Calculated properties

At the r²SCAN level, Ca2Al3Ga5 in C222 shows an atomic volume of 20 Å3/atom. At the r²SCAN level, ZrRuFeAl in F4̄3m, no. 216 shows a density of electronic states g(E) within roughly 0.2 eV on either side of the Fermi level of 0.943 states/eV per atom, a Fermi velocity averaged over the Fermi surface of 2.307 10⁵ m/s, a spin polarization ratio near the Fermi energy of -83.15 %, an elastic stiffness c11 of 107.7 GPa, an elastic stiffness c12 of 120.3 GPa and an elastic stiffness c44 of 8.07 GPa. At the PET-OMat-S (machine-learned potential) level, ordered In₀.₇₅Al₀.₂₅Sb in Pc, no. 7 shows a formation enthalpy of -0.1 eV/atom. At the HSE level, Pd4SnSb in P4mm shows a lowest optical phonon frequency at Γ (imaginary shown as negative) of 48.84 cm⁻¹.